Computed values

According to r2SCAN meta-GGA, tungsten [No. 223] (A15 structure, in shear on (001) along [010], other stresses relaxed) has a distance between the W-W neighbours that the load stretches most (at 38.5% shear strain) of 3.345 Å.